PBEsol ΔSCF on r2SCAN+rVV10 geometries gives a C atom (in a molecule with no bond to the surface; bonded to 3 H and C; one of 3 alike) of intact adsorbed (3-aminopropyl)triethoxysilane on (0001)-oriented α-Al2O3 with its surface hydroxylated to 15.3 bridging OH per nm² (coverage 0.73 per nm²) (remark: its lab check passed, but had no case like this) a C 1s core ionization energy (relative to the vacuum level of the surface with no adsorbate, calibrated using one experimental peak) of 290.03 eV.
r2SCAN ΔSCF on r2SCAN+rVV10 geometries gives a C atom (bonded to 3 H and C; C-C 1.53 Å) of intact adsorbed AlEt3 on hydroxylated monoclinic ZrO2(-111), with 4.5 bridging OH per nm² (coverage 0.75 per nm²) (remark: its lab check passed, but had no case like this; a bond of the surface opens) a C 1s core ionization energy (relative to the vacuum level of the surface with no adsorbate, calibrated using one experimental peak) of 289.28 eV.
HSE06 ΔSCF on r2SCAN+rVV10 geometries predicts that a C atom (in C5H14OSbSiTe; bonded to 3 H and Si; one of 3 alike) of the adsorbed product of the step O-Sb(OEt)2* + Te(SiMe3)2 → O-Sb(OEt)(Te(SiMe3))* + SiMe3(OEt) (earlier: Sb(OEt)3 binds at O-H and loses OEt as EtOH) on α-cristobalite SiO2(101) with 4.9 single silanols per nm² (coverage 0.61 per nm²) (remark: its lab check passed, but had no case like this; the product may have lower forms; less sure, as electrons probably drifted into a level that the hole pulls down) has a C 1s core ionization energy (relative to the vacuum level of the surface with no adsorbate, calibrated using one experimental peak) of 289.77 eV.
PBEsol ΔSCF on r2SCAN+rVV10 geometries predicts that a C atom (bonded to O and Co) of intact adsorbed CoCp(CO)2 on pristine AlN(10-10) (coverage 1.08 per nm²) (remark: its lab check passed, but had no case like this; less sure, as electrons probably drifted into a level that the hole pulls down) has a C 1s core ionization energy (relative to the vacuum level of the surface with no adsorbate, calibrated using one experimental peak) of 291.96 eV.
PBEsol ΔSCF on r2SCAN+rVV10 geometries predicts that a C atom (bonded to H, 2 C and Ni, and to Mo of the surface; one of 2 alike) of intact adsorbed NiCp2 on Mo(110) (clean surface) (coverage 0.89 per nm²) (remark: its lab check passed, but had no case like this; partly dissociated, with a bond stretched by over 18%; at best metastable, as a reacted form is lower) has a C 1s binding energy (referenced to the Fermi level, calibrated to one measured line) of 284.29 eV.
r2SCAN ΔSCF on r2SCAN+rVV10 geometries predicts that a C atom (in C9H17N2Zr; bonded to H, 2 C and Zr; one of 5 alike) of the adsorbed product of the step O-H* + ZrCp(NMe2)3 → O-Zr(C5H5)(NMe2)2* + HNMe2 on hydroxylated wurtzite ZnO(0001), with 5.6 bridging OH per nm² (coverage 0.92 per nm²) (remark: its lab check passed, but had no case like this; the slab has an unscreened polarization field; the slab's own field lowers the top's lines by roughly 0.2 eV against the substrate's; the product may have lower forms) has a C 1s core ionization energy (relative to the vacuum level of the surface with no adsorbate, calibrated using one experimental peak) of 287.68 eV.
r2SCAN ΔSCF on r2SCAN+rVV10 geometries gives a C atom (in C4H12NSi; bonded to 3 H and C; one of 2 alike) of reacted SiH2(NEt2)2 (split into C4H12NSi (on Si) and C4H10N (on Si)) on adsorbate-free Si(100) with buckled Si-Si dimers in a p(2×2) arrangement (coverage 0.42 per nm²) (remark: its lab check passed, but had no case like this; other products may be lower) a C 1s core ionization energy (relative to the vacuum level of the surface with no adsorbate, calibrated using one experimental peak) of 290.22 eV.
PBEsol ΔSCF on r2SCAN+rVV10 geometries gives a C atom (in a molecule with no bond to the surface; bonded to N and 3 C; one of 2 alike) of intact adsorbed Mo(NtBu)2(NMe2)2 on (0001) surface of β-Si3N4 with NH2 and NH coverages of 6.0 and 6.0 nm⁻² (coverage 0.67 per nm²) (remark: its lab check passed, but had no case like this) a C 1s core ionization energy (relative to the vacuum level of the surface with no adsorbate, calibrated using one experimental peak) of 290.71 eV.